First-principles data

Compound & Symmetry & Theory & Remark & Result \\
\hline
tetragonal Sc₂CoPd & P4/mmm & r2SCAN & - & interband ε2 (0.5 eV) 20; interband ε2 (0.75 eV) 14; interband ε2 (1 eV) 22; interband ε2 (1.25 eV) 23; interband ε2 (1.5 eV) 20; interband ε2 (2 eV) 16 \\
tetragonal La₂Pt₄P₃ & I4̄m2 & r2SCAN & metallic, and in good metals electrons carry most of the heat & bulk over shear modulus 2.84; longitudinal sound speed 4.43 km/s; transverse sound speed 2.17 km/s; mean sound speed 2.43 km/s; Debye temperature 272 K; minimum lattice thermal conductivity 0.69 W/(m K) \\
C2H12N6O6S2Zn & Fdd2 & r2SCAN+rVV10 & - & electrons per atom (filled shells, Zn 3d) 9.9; band centre from the valence band top (filled shells, Zn 3d) -4.73 eV; electrons per atom (filled shells, C 2p) 1.8; band centre from the valence band top (filled shells, C 2p) -6.39 eV; electrons per atom (filled shells, O 2p) 5.0; band centre from the valence band top (filled shells, O 2p) -3.32 eV \\
orthorhombic PbSO₃ (lead sulfite) & Pnma & r2SCAN & - & bulk over shear modulus 2.54; longitudinal sound speed 3.74 km/s; transverse sound speed 1.90 km/s; mean sound speed 2.13 km/s; Debye temperature 258 K; minimum lattice thermal conductivity 0.70 W/(m K) \\